Simulation summary

With r2SCAN+rVV10, we obtain for LaNi2(100) deposited on AlN(11-20) a closest atomic contact across the interface of 1.90 Å and an interfacial dipole energy of -0.627 eV.
With HSE06 + spin-orbit coupling, we obtain for In0.375Ga0.625As0.875Sb0.125/Al0.6875Ga0.3125As0.5625Sb0.4375 on InP(001) a conduction band offset (second layer relative to the first layer) of 0.904 eV, a valence band offset (first layer relative to the second layer) of 0.120 eV, a calculated energy gap of the first layer of 0.502 eV and a calculated energy gap of the second layer of 1.53 eV.
With r2SCAN, we obtain for a Cr contact to AlGaAs2(110) an interface energy E_int of 1.84 J/m².
With r2SCAN+rVV10 with HSE06 band edges, we obtain for ML antimonene/In(001) (remark: this method failed a lab check: a barrier's change between two contacts, against spectra) a Schottky barrier height for electrons of 0.708 eV and a Schottky barrier height for holes of 0.761 eV.
With r2SCAN+rVV10, we obtain for CoSi2(111) deposited on ScAl3N4(010) [wurtzite (11-20)] (remark: this method failed a lab check: work of separation) a work of separation of 1.93 J/m².
Calculations on Ga3Mo4Lu2C3 (space group #63) with r2SCAN yield an E_form of -0.45 eV/atom.
With r2SCAN+rVV10, we obtain for PtCoO2(11-20) deposited on WSe2(0001), coincidence cell 2 (remark: this method failed a lab check: work of separation) a work of separation of 0.666 J/m².
Calculations on the junction between Ga0.4375In0.5625As and In0.1875Al0.8125As0.75Sb0.25 on a (001) InP substrate with HSE06 + spin-orbit coupling yield a conduction band offset (second layer relative to the first layer) of 0.904 eV, a valence band offset (first layer relative to the second layer) of 0.127 eV, a calculated energy gap of the first layer of 0.601 eV and a calculated energy gap of the second layer of 1.63 eV.
Calculations on P63/mmc WS2(0001) on R-3 Y6WO12(11-20) with r2SCAN+rVV10 yield a work of separation of 0.439 J/m², a closest atomic contact across the interface of 2.92 Å and an interfacial dipole energy of 0.366 eV.
With r2SCAN+rVV10, we obtain for NaCl(100) deposited on MnTe(10-12) a work of separation of 0.237 J/m², a closest atomic contact across the interface of 2.62 Å and an interfacial dipole energy of -1.47 eV.
Calculations on the BaF2(111)/Li2O(111) heterojunction with r2SCAN+rVV10 with HSE06 band edges yield a valence band offset (film relative to the substrate) of -4.10 eV and a conduction band offset (film relative to the substrate) of -1.93 eV.
With r2SCAN+rVV10, we obtain for I4/mmm In(101) on I4/mcm SrS2(112) a closest atomic contact across the interface of 2.72 Å and an interfacial dipole energy of 0.714 eV.
With r2SCAN+rVV10, we obtain for Ti5Te4(110) deposited on AlN(11-20) a closest atomic contact across the interface of 2.10 Å and an interfacial dipole energy of 0.102 eV.
With r2SCAN+rVV10, we obtain for MgAl2O4(110) deposited on Bi2Al4O9(100) a work of separation of 1.29 J/m², a closest atomic contact across the interface of 1.76 Å and an interfacial dipole energy of 0.840 eV.
With r2SCAN+rVV10 with HSE06 band edges, we obtain for the hexagonal BN(0001)/GeS(100) heterojunction a valence band offset (film relative to the substrate) of -1.57 eV and a conduction band offset (film relative to the substrate) of 2.26 eV.
Calculations on P63/mmc C(0001) on Fm-3m MgS(100) with r2SCAN+rVV10 yield a closest atomic contact across the interface of 3.49 Å and an interfacial dipole energy of -0.320 eV.
Calculations on OsCoV2 (space group #123) with r2SCAN yield a density of 11.35 g/cm^3, an E_hull (compound itself excluded from the hull) of 46 meV atom⁻¹, a cohesive energy of 5.83 eV/atom and a N(EF) of 0.72 per eV per atom.
Calculations on RbI(100) deposited on K2Se(110) with r2SCAN+rVV10 yield a work of separation of 0.348 J/m², a closest atomic contact across the interface of 3.39 Å and an interfacial dipole energy of 0.107 eV.
With r2SCAN+rVV10, we obtain for Ag(100) deposited on LaS(100) a work of separation of 1.32 J/m², a closest atomic contact across the interface of 3.40 Å and a work function difference (film minus the substrate) of 2.30 eV.
Calculations on the MgBr2(0001)/ScAl3N4(010) [wurtzite (11-20)] heterojunction with r2SCAN+rVV10 with HSE06 band edges yield a valence band offset (film relative to the substrate) of -2.09 eV and a conduction band offset (film relative to the substrate) of -1.67 eV.
With r2SCAN+rVV10, we obtain for LiCl(100) deposited on Li2PdO2(001) a work of separation of 0.391 J/m², a closest atomic contact across the interface of 1.92 Å and an interfacial dipole energy of 0.282 eV.
Experiment gives Hf on HfO2 a Schottky barrier for electrons of 2.15 eV (passive film grown on the metal, in electrolyte, internal photoemission). Calculations on the Hf(0001)/HfO2(−111) (baddeleyite type) interface with r2SCAN+rVV10 with HSE06 band edges yield a Schottky barrier height for electrons of 1.45 eV.
Calculations on Co2MnSi(110)/CaTiO3(001) with r2SCAN+rVV10 with HSE06 band edges (remark: this method failed a lab check: a barrier's change between two metals on one substrate) yield a Schottky barrier height for electrons of 0.331 eV and a Schottky barrier height for holes of 3.60 eV.
With r2SCAN+rVV10 with HSE06 band edges, we obtain for Fm-3m Au(110) on Pm-3m BaSnO3(110), fit 2 (remark: this method failed a lab check: a barrier's change between two metals on one substrate) a Schottky barrier height for electrons of 0.219 eV and a Schottky barrier height for holes of 2.37 eV.